Task: estimate the DFT (PBEsol) result for Y4IrI5 (space group C2/m).
Answer: spin polarization P of the electric current (P < 0 for minority spin) 0.0 % and ratio of the highest to the intermediate plasma energy ħω_p 1.7